Computed values

| Compound | System | Theory | Remark | Final-state (screening) part of the Zn 2p3/2 shift (relative to the substrate's own line) [eV] |
|---|---|---|---|---|
| hydroxylated wurtzite ZnO(0001) (5.6 bridging OH/nm²) | Zn atom (in HOZn; bonded to O, and to 2 O of the surface) of the adsorbed product of the step O-ZnMe* + H2O → O-Zn(OH)* + CH4 (earlier: ZnMe2 binds at O-H and loses Me as CH4), coverage 0.92 per nm² | r2SCAN ΔSCF on r2SCAN+rVV10 geometries | its lab check passed, but had no case like this; the slab has an unscreened polarization field; the product may have lower forms | 0.08 |